Simulation summary

LDA predicts that SnPtS3Te (Cm, #8) has an electronic DOS in a window of about ±0.4 eV centered on the Fermi energy of 0.207 states/eV per atom.